With r2SCAN on r2SCAN+rVV10 geometries, we obtain for a free-standing (100) slab of tetragonal (P42/nmc) HfO<sub>2</sub> with 4 cation layers (indices based on a 3.6 × 3.6 × 5.2 Å unit cell, bare surfaces) (remark: not checked against measurements) a relative energy of the parent bulk polymorph, referenced to bulk monoclinic P21/c of 147.5 meV per cation.